| Formula | Space group | Theory | Result | experimental value |
|---|---|---|---|---|
| L12 Ni$_{3}$Fe | - | r²SCAN | density ρ 8.87 g/cm3; E$_{compound}$ − E$_{competing}$ phases -29 meV per atom; cohesion energy 4.79 eV atom⁻¹; DOS at the Fermi level 0.61 per eV per atom | - |
| K2AuI | Fm-3m | r2SCAN+rVV10 | density ρ 4.94 g/cm3; E$_{compound}$ − E$_{competing}$ phases 66 meV per atom; cohesion energy 2.69 eV atom⁻¹ | - |
| IrSbAs | No. 14 | r2SCAN+rVV10 | density ρ 10.92 g/cm3; E$_{compound}$ − E$_{competing}$ phases -30 meV per atom; cohesion energy 5.01 eV atom⁻¹ | density = 11.04 g/cm³ (arsenopyrite, 298 K) |
| BiScF6 | Imma | GGA-PBE | density ρ 3.09 g/cm3; E$_{compound}$ − E$_{competing}$ phases 34 meV per atom; cohesion energy 4.86 eV atom⁻¹ | - |